Computed values

r²SCAN+SOC run on C18H16O4S2 (P-1, triclinic) finished: valence-band spin-splitting energy = 0.00 meV, linear spin-splitting coefficient for holes = 0.00 eV Å, conduction-band spin splitting = 0.00 meV, CB spin-splitting coefficient α = 0.00 eV Å
r²SCAN+rVV10 run on C12H20Cl2PdS2 (P-1) finished: mean net atomic charge of Pd from Bader analysis = 0.52 e, mean net atomic charge of C from Bader analysis = -0.02 e, mean net atomic charge of H from Bader analysis = 0.04 e, mean net atomic charge of S from Bader analysis = 0.04 e, mean net atomic charge of Cl from Bader analysis = -0.56 e
r²SCAN+rVV10 run on CsNaSe3Zr (Cmcm, orthorhombic) finished: c-axis hole mass m_h,c = 0.53 m_e, hole effective mass along b = 1.2 m_e, hole mass along the a-axis = 12 m_e
r2SCAN meta-GGA run on La3Si4 (Immm, orthorhombic) finished: real part of the dielectric constant at a wavelength of 633 nm = 1.1, ε_2 at 633 nm = 16
r²SCAN+rVV10 shifted to the HSE06 gap run on As2GaRb2 (P2_1/c, monoclinic) finished: n at 589 nm along the indicatrix axis 18° from the crystallographic c axis = 2.31, principal refractive index at 589 nm (10° from a) = 2.95, index of refraction along b at a wavelength of 589 nm = 3.80
r²SCAN+U shifted to the HSE06 gap run on Y3Fe4CmO12 (Pm, monoclinic) finished: static refractive index n(0) = 2.19, ε_inf = 4.81, real part of the complex refractive index at 589 nm = 2.27, long-wavelength birefringence = 0.042, optical anisotropy Δn (589 nm) = 0.049, Abbe number V_d = 20
r2SCAN meta-GGA run on In5Pt2Zr4 (P2/m, monoclinic) finished: ρλ product along the least favorable axis = 39.3 ×10⁻¹⁶ Ω m²
r2SCAN meta-GGA run on AgF6Se (Fm-3m, cubic) finished: mean net atomic charge of Ag from Bader analysis = 1.09 e, mean net atomic charge of Se from Bader analysis = 2.63 e, mean net atomic charge of F from Bader analysis = -0.62 e
r2SCAN meta-GGA run on Ti2Rh5As (Pbam) finished: Ti 3d PDOS per atom integrated over occupied states = 2.7, occupied Ti 3d band center relative to the Fermi level = -3.14 eV, Rh 4d PDOS per atom integrated over occupied states = 8.3, occupied Rh 4d band center relative to the Fermi level = -3.23 eV, As 4s PDOS per atom integrated over occupied states = 1.5, occupied As 4s band center relative to the Fermi level = -13.04 eV
r2SCAN meta-GGA run on AlHf6Mo (I4/mmm, tetragonal) finished: Hf 5d partial density of states at the Fermi level per eV per Hf atom = 0.72, Mo 4d partial density of states at the Fermi level per eV per Mo atom = 0.44, Al 3p partial density of states at the Fermi level per eV per Al atom = 0.37
r²SCAN+rVV10 shifted to the HSE06 gap run on C14H9ClN2 (P2_1, monoclinic) finished: photon energy at which the direct absorption coefficient reaches 1 μm⁻¹ = 3.36 eV, computed excess of the optical onset over the energy gap = 0.09 eV, photon energy at which the direct absorption coefficient reaches 10 μm⁻¹ = 3.36 eV, α_dir(589 nm) = 0.00 per μm, ideal solar cell efficiency η (thickness L = 0.5 μm, direct absorption) = 1.9 %
r2SCAN meta-GGA run on MnSe8V4 (F-43m, cubic) finished: opposite-spin valence band edge below the VBM = 0.59 eV, energy separation between the spin-up and spin-down conduction band minima = 0.30 eV